DFT results

hybrid DFT (HSE06) run on In3C2 (R-3m) finished: cell volume per atom = 16.2 A^3/atom
rVV10 run on SrSnP (P4/nmm) finished: cell volume per atom = 29.2 A^3/atom